Computed values

Task: estimate the r2SCAN with HSE06 band edges result for a Si_As center in tetragonal AgMgAsO4 [I-4, #82] (remark: further charges may be stable).
Answer: (−1/0) thermodynamic transition level above the valence band edge 2.05 eV and (−1/0) thermodynamic transition level below the conduction band edge 1.47 eV

Task: estimate the r2SCAN+U result for hexagonal Fe2(SeO3)3(11-22) surface [P6_3/m, #176] (terminated by O (out of SeO) over 2 O (out of 3 O), SeO, 2 Fe (out of Fe2SeO), SeO (out of Fe2SeO), O (out of 3 O), Se (out of SeO) and O).
Answer: atom-projected moment m of the Fe atoms closest to the surface 3.79 Bohr magnetons

Q: What does r2SCAN+rVV10 give for monoclinic AgVP2S6(1 0 0) surface [P2/c, #13] (terminated by S over 2 S)?
A: The surface energy σ is 0.1 J m⁻².

Q: What does r2SCAN+rVV10 with HSE06 band edges give for a V_Zn center in cubic zinc beryllium telluride (Zn3BeTe4) [P-43m, #215] (remark: further charges may be stable)?
A: The (−2/−1) thermodynamic transition level above the valence band edge is 0.67 eV and the (−2/−1) thermodynamic transition level below the conduction band edge is 2.11 eV.

Task: estimate the HSE06 hybrid DFT result for the (111) surface of LuCu2O4 [C2/c] (ending in O over LuO, from the bulk band edges).
Answer: valence band maximum below the vacuum level 6.5 eV

Task: estimate the r2SCAN+rVV10 result for trigonal Ge2Sb2Te5(0001) surface (terminated by Te over Sb).
Answer: surface energy σ 0.2 J m⁻²

Task: estimate the r2SCAN meta-GGA result for the (0001) surface of Hf3NbAl8 [R3m] (ending in 3 Al over Hf, Al, Hf, 3 Al and Nb and, on the other side, ending in Hf over Al and Nb).
Answer: averaged surface energy E_surf 1.51 J m⁻² and mean surface stress (fxx + fyy)/2 (tension positive) 2.3 N/m

Task: estimate the RPA+ on r2SCAN's orbitals result for B migration by the vacancy mechanism in C (diamond-cubic, on C's site, paired with a vacancy of C, charge -2, unpaired electrons: 1) (remark: The program warned of lost_moment; this method missed its lab check).
Answer: activation energy for 3D migration 3.53 eV

Task: estimate the r2SCAN+rVV10 result for a neutral N vacancy in C2H5KN3O4PS [P-1] (site 2i at 0.22 0.64 0.45, N-rich).
Answer: E_f (unrelaxed) 7.16 eV and ΔM_tot 1 Bohr magnetons

Task: estimate the r2SCAN meta-GGA result for hydrogen diffusing interstitially in zircon-type ZrSiO4 [I4_1/amd, #141] (q = -1).
Answer: migration barrier for 3D diffusion 0.38 eV

Task: estimate the r2SCAN meta-GGA result for a random alloy of Cr0.5V0.5B [Cmcm].
Answer: mean magnitude of ms(Cr) inside atomic spheres 0.23 Bohr magnetons

Task: estimate the HSE06 hybrid DFT result for Al on Hf's site in monoclinic HfO2 [P21/c] (remark: shallow levels aren't counted).
Answer: lowest stable q -1 e